{"compound": "Mg2NbIn", "space_group": "P4/mmm", "system": "neutral Mg-on-In antisite, 32-atom cell", "method": "HISS", "density of states within about 0.4 eV of the Fermi level [states/eV per atom]": 0.300}